First-principles data

With PBEsol on r2SCAN+rVV10 geometries, we obtain for a shorted capacitor of tetragonal (P4mm) BaTiO3 (001) between SrO-ended SrRuO3(001) electrodes (25 cation planes thick, ending in TiO2, cubic perovskite SrRuO3 strained to fit the film, abrupt single-domain model) (remark: the same calculation in HSE06 missed its lab check; a band edge is near the Fermi level in r2SCAN+rVV10, so carriers may spill into the film) an electron barrier height for polarization directed away from the interface of 0.88 eV, an electron Schottky barrier height with polarization pointing toward the interface of 0.06 eV, a depth of the valence-band maximum below the electrode Fermi level (P away from the interface) of 0.93 eV and a p-type Schottky barrier with polarisation pointing towards the interface of 1.75 eV.
Calculations on a hexagonal wurtzite GaN(0001) slab between the Zr-terminated (111) surfaces of two ZrN electrodes shorted together (film: 8 cation layers, single domain, electrodes: cubic (B1) ZrN strained to film, interfaces: abrupt) with r2SCAN+rVV10 (remark: the same calculation in HSE06 missed its lab check; carriers spilled into the film in r2SCAN+rVV10, so barriers and fields reflect a pinned band edge, not the interface; in GaN, electron barriers came out too high and hole barriers too low) yield an electron barrier height for polarization directed away from the interface of -1.00 eV, an electron Schottky barrier height with polarization pointing toward the interface of 0.85 eV, a depth of the valence-band maximum below the electrode Fermi level (P away from the interface) of 3.28 eV and a p-type Schottky barrier with polarisation pointing towards the interface of 1.43 eV.
Calculations on a shorted capacitor of polar (Pca21) Hf0.5Zr0.5O2 (001) between Ti-ended TiN(111) electrodes (8 cation planes thick, ordered alloy, rock-salt TiN strained to fit the film, abrupt single-domain model, polarization counted from cubic fluorite, with 1/6 O added for each outermost cation at its top interface, polarized toward the top interface) with spin-polarized r2SCAN+rVV10 on geometries relaxed without spin (remark: the same calculation in HSE06 missed its lab check; sensitive to spin) yield an electron barrier height for polarization directed away from the interface of 0.83 eV, an electron Schottky barrier height with polarization pointing toward the interface of 0.86 eV, a depth of the valence-band maximum below the electrode Fermi level (P away from the interface) of 3.76 eV and a p-type Schottky barrier with polarisation pointing towards the interface of 3.73 eV.
Calculations on a short-circuited metal-insulator-metal stack (metal: Pt(111), insulator: wurtzite Al₀.₆₇Sc₀.₃₃N(0001)) (8 cation planes thick, ordered alloy with zigzag chains of the rarer cation, fcc Pt strained to fit the film, abrupt single-domain model, with 1/3 N removed for each outermost cation at its top interface, polarized away from the top interface) with PBEsol on r2SCAN+rVV10 geometries (remark: the same calculation in HSE06 missed its lab check) yield an electron barrier height for polarization directed away from the interface of 1.34 eV, an electron Schottky barrier height with polarization pointing toward the interface of 1.89 eV, a depth of the valence-band maximum below the electrode Fermi level (P away from the interface) of 1.53 eV and a p-type Schottky barrier with polarisation pointing towards the interface of 0.99 eV.
Calculations on a (001)-oriented ferroelectric BaTiO₃ film (P4mm) sandwiched between short-circuited TiN(001) electrodes (16 cation planes thick, ending in TiO2 below and BaO above, rock-salt TiN strained to fit the film, abrupt single-domain model, polarized away from the top interface) with PBEsol on r2SCAN+rVV10 geometries (remark: the same calculation in HSE06 missed its lab check; the electrode is strained by up to 6.1%; carriers spilled into the film in r2SCAN+rVV10, so barriers and fields reflect a pinned band edge, not the interface; rough, as the potential in the film isn't linear) yield an electron barrier height for polarization directed away from the interface of -0.52 eV, an electron Schottky barrier height with polarization pointing toward the interface of -0.09 eV, a depth of the valence-band maximum below the electrode Fermi level (P away from the interface) of 2.35 eV and a p-type Schottky barrier with polarisation pointing towards the interface of 1.92 eV.
Calculations on a short-circuited metal-ferroelectric-metal capacitor of P4mm BaTiO₃(001) with SrO-terminated SrMoO₃(001) as the metal (film: 17 cation layers, termination: TiO₂, electrodes: SrMoO₃ (cubic perovskite) strained to the film, model: abrupt single-domain) with RPBE on r2SCAN+rVV10 geometries (remark: the same calculation in HSE06 missed its lab check; carriers spilled into the film in r2SCAN+rVV10, so barriers and fields reflect a pinned band edge, not the interface) yield an electron barrier height for polarization directed away from the interface of 0.14 eV, an electron Schottky barrier height with polarization pointing toward the interface of -0.31 eV, a depth of the valence-band maximum below the electrode Fermi level (P away from the interface) of 1.76 eV and a p-type Schottky barrier with polarisation pointing towards the interface of 2.20 eV.
Calculations on an orthorhombic (Pca2_1) Hf₀.₅Zr₀.₅O₂(001) ferroelectric capacitor with W(110) electrodes at zero bias (8 cation planes thick, ordered alloy, bcc W strained to fit the film, abrupt single-domain model, polarization counted from cubic fluorite, with Nb in place of all the outermost cations and 1/2 O added for each outermost cation at its top interface, polarized toward the top interface) with HSE06 band edges on the r2SCAN+rVV10 line-up (remark: this method missed its lab check) yield an electron barrier height for polarization directed away from the interface of 1.98 eV, an electron Schottky barrier height with polarization pointing toward the interface of 1.95 eV, a depth of the valence-band maximum below the electrode Fermi level (P away from the interface) of 3.78 eV and a p-type Schottky barrier with polarisation pointing towards the interface of 3.82 eV.
Calculations on a shorted capacitor of monoclinic (P21/c) Hf0.5Zr0.5O2 (001) between Mo(110) electrodes (8 cation planes thick, ordered alloy, clamped to the polar phase's lattice, twofold axis a along the polar phase's long axis, bcc Mo strained to fit the film, abrupt single-domain model) with RPBE on r2SCAN+rVV10 geometries (remark: the same calculation in HSE06 missed its lab check) yield a (φn,top + φn,bottom)/2 of 0.93 eV and an average p-type Schottky barrier height of the two interfaces of 3.00 eV.